Task: estimate the HSE06@PBE result for molybdenum replacing tungsten in spinel disodium tungstate (1-in-4 replacement).
Answer: calculated widest gap in the density of states around E$_{F}$ 6.317 eV and calculated HOMO-LUMO energy gap ΔE$_{HL}$ 6.317 eV

Task: estimate the PBEsol result for RhRu$_{3}$ in P$\bar{6}$m2.
Answer: a-axis length 2.690 angstrom, c-axis lattice parameter 8.530 angstrom, mass per unit volume 12.62 g/cc, mean distance to the closest neighbouring atom 2.621 angstrom and Ru–neighbour distance averaged over the 12 closest atoms 2.658 angstrom

Task: estimate the SevenNet-l3i5 (machine-learned potential) result for CaO$_{6}$Sn$_{2}$Sr in Fm$\bar{3}$m.
Answer: VRH shear modulus G 86.73 GPa, polycrystalline Young's modulus (Hill) 217.3 GPa, highest zone-center phonon frequency of the computed cell 790.9 1/cm, VRH Poisson's ratio 0.253, polycrystalline P-wave velocity 6.843 km s⁻¹ and v$_{t}$ (polycrystal) 3.935 km s⁻¹

Q: What does PBEsol give for the (10-10) surface of HfZr2N3 in P-3m1 (8.3 Å film)?
A: The workfunction is 3.80 eV.

Task: estimate the PBE result for CoCuIrNi in Pmm2.
Answer: formation energy from the elements 0.07 eV atom⁻¹

Q: What does PBE give for a slab model of the (010) surface of InN$_{3}$ScY (around 7 Å in thickness, indices relative to the ordered structure's axes, outermost Y exchanged for Al)?
A: The electron affinity (EA) is 3.91 eV.

Q: What does WC give for a neutral lithium interstitial defect in Hg$_{2}$Te$_{3}$Zn in C2 (24 atoms per supercell)?
A: The calculated HOMO-LUMO energy gap ΔE$_{HL}$ is 0.000 eV.

Task: estimate the RPBE result for a slab model of the (100) surface of aluminum oxide (Al$_{2}$O$_{3}$) (thickness ≈ 12 Å, In substituted for the outermost Al).
Answer: electron affinity (EA) 3.11 eV

Q: What does HSE06 give for the CuPt-ordered InP$_{0.5}$As$_{0.5}$(11$\bar{2}$0) surface (d$_{slab}$ = 10.6 Å)?
A: The valence band maximum below the vacuum level is 5.38 eV.

Q: What does LDA give for copper replacing zinc in CdMg$_{2}$S$_{4}$Zn in I$\bar{4}$2m (+1.2% biaxial strain in the (001) plane, 1/4 doping)?
A: The net μ$_{spin}$ per cell is 0.953 μB and the highest spin magnetic moment among all atomic sites is 0.324 μB.

Task: estimate the PBE0@PBE result for the zinc-blende silicon carbide(110) surface (d$_{slab}$ = 6.2 Å, hydrogen termination).
Answer: calculated VBM–CBM gap 4.09 eV
In the lab, bulk SiC (3C, F-43m) shows a band gap of 2.4 eV (300 K).

Q: What does PBE give for BiRb$_{3}$ in P6$_{3}$/mmc?
A: The a-axis length is 6.537 angstrom, the c-axis lattice parameter is 11.58 angstrom, the mass per unit volume is 3.605 g/cc, the mean distance to the closest neighbouring atom is 3.801 angstrom and the minimum atomic pair distance r$_{min}$ is 3.774 angstrom.
Experimentally, BiRb3 (P63/mmc) has a = 6.42, c = 11.46 Å (Na3As type). Experimentally, BiRb3 (cubic, Fm-3m) has a density of 4.27 g/cm³ (X-ray density).

Task: estimate the PBE result for a neutral V vacancy (4-fold site) in TaNbV2O10 in Pm (28-atom cell).
Answer: mean radial shift ⟨Δr⟩ of the defect's first neighbours (negative if inward) 0.295 angstrom and maximum host-atom displacement 1.035 angstrom

Q: What does HSE06@PBE give for AlBN$_{2}$ in R3m?
A: The calculated lowest direct bandgap is 5.374 eV.

Task: estimate the PBE0@PBE result for ordered CdS$_{0.5}$Se$_{0.5}$ in P$\bar{4}$m2.
Answer: calculated widest gap in the density of states around E$_{F}$ 2.280 eV and calculated HOMO-LUMO energy gap ΔE$_{HL}$ 2.280 eV

Q: What does r²SCAN+D3(BJ) give for vanadium replacing molybdenum (site 4 of 4) in ordered MoS$_{1.25}$Te$_{0.75}$ in P3m1 (1-in-16 replacement) (remark: doubtful: the moment doesn't fit the electron count, so bands are partly filled on this k-mesh)?
A: The net μ$_{spin}$ per cell is 0.732 μB and the highest spin magnetic moment among all atomic sites is 0.824 μB.

Q: What does revPBE give for GeSiW in I4mm (remark: doubtful: the average over energy may be far from the value at the Fermi level itself, and can even change the other way)?
A: The N(E) within ~0.4 eV of E$_{F}$ is 0.190 states/eV per atom.

Q: What does PBEsol give for Ca6As2I3Br3 in P-4m2?
A: The average volume per atom is 30.9 Å3/atom.

Task: estimate the LDA result for Bi$_{2}$Sb$_{2}$Se$_{3}$Te$_{3}$ in Pm (remark: doubtful: it includes the strain energy of another functional's geometry).
Answer: formation energy from the elements -0.22 eV atom⁻¹

Q: What does PBE give for the (001) surface of titanium monoboride (TiB) in Pnma (d$_{slab}$ = 4.6 Å)?
A: The surface energy γ is 3.00 J m⁻².

Q: What does rVV10 give for the PbSSeSn(11$\bar{2}$0) surface in R3m (d$_{slab}$ = 12.6 Å)?
A: The valence band maximum below the vacuum level is 4.80 eV.

Task: estimate the PBEsol result for the (11$\bar{2}$0) surface of dititanium carbide (Ti$_{2}$C) in R$\bar{3}$m (d$_{slab}$ = 6.1 Å).
Answer: workfunction 3.17 eV

Q: What does PBE give for a neutral magnesium-site vacancy (6-fold site) in magnesium metagermanate (MgGeO$_{3}$) in P1 (30 atoms per supercell)?
A: The net μ$_{spin}$ per cell is 2 μB and the highest spin magnetic moment among all atomic sites is 0.504 μB.

Q: What does PBE give for the (100) surface of NiCu2 in Immm (5.0 Å film) (remark: doubtful)?
A: The N(E) within ~0.2 eV of E$_{F}$ is 0.779 states/eV per atom.

Q: What does PBEsol give for the fergusonite yttrium tantalate(010) surface in C2/c (d$_{slab}$ = 5.5 Å) (remark: doubtful: it includes the strain energy of another functional's geometry)?
A: The surface energy γ is 1.56 J m⁻².

Task: estimate the LDA result for the AlGaInSb$_{3}$(010) surface in Imm2 (d$_{slab}$ = 6.7 Å) (remark: doubtful).
Answer: workfunction 4.72 eV

Task: estimate the r²SCAN+rVV10 result for a neutral tellurium-site vacancy (next to 3 Mo) in MoSe$_{2}$Te$_{2}$W in P3m1 (24 atoms per supercell).
Answer: mean radial shift ⟨Δr⟩ of the defect's first neighbours (negative if inward) -0.054 angstrom and maximum host-atom displacement 0.081 angstrom

Q: What does PET-OMat-S (machine-learned potential) give for HfN$_{3}$Ti$_{2}$ in I4/mmm?
A: The average volume per atom is 10.4 Å3/atom.

Task: estimate the r2SCAN result for a slab model of the (100) surface of dicopper antimonide (Cu$_{2}$Sb) (thickness ≈ 8 Å, Au substituted for the outermost Cu).
Answer: N(E) within ~0.2 eV of E$_{F}$ 0.306 states/eV per atom

Q: What does rev-vdW-DF2 give for ordered GeSe$_{0.5}$S$_{0.5}$ in Pm?
A: The bulk elastic modulus is 41 GPa.

Q: What does LAK give for the Ge$_{2}$O$_{6}$Ti(001) surface in C2 (d$_{slab}$ = 11.6 Å) (remark: doubtful: it includes the strain energy of another functional's geometry)?
A: The surface energy γ is 0.94 J m⁻².

Q: What does r²SCAN+D3(BJ) give for a sheet of SiH in P-3m1 (5 layers)?
A: The valence band maximum below the vacuum level is 5.29 eV.